An O atom (neighbours Ga at 1.93 Å (which has 5 O), In at 2.04 Å (5 O), In at 2.05 Å (5 O); 2.11 Å from the defect) at an O vacancy (charge +1; the missing O was bonded to 3 In; nearest metals In at 2.0 Å, In at 2.1 Å, In at 2.5 Å, Ga at 3.4 Å and In at 3.4 Å) in amorphous In-Ga oxide (In:Ga = 1:1) was studied in DFT-r2SCAN (remark: a learned potential made the glass; this form is never the stable one in HSE06), where its s-projected atomic spin population (PAW sphere) equals 0.005 electrons and its p component of the local spin magnetization in the PAW sphere equals 0.041 electrons.